Crystal; System; Functional; Remark; Arithmetic mean of the H-N ICOHP over added H atoms bonded to 1 N [eV]; Mean hydrogen–nitrogen bond order (ICOBI) for added hydrogen bound to 1 N
β-phase Si3N4(0001) with 6.0 OH and 6.0 NH per nm² and 4.0 HF per nm² adsorbed on it; 1.50 nm² cell; r2SCAN+rVV10; "a rebuilt layer, which a real surface needn't reach; from a provisional projection; the starting surface has a lower form"; -8.93; 0.87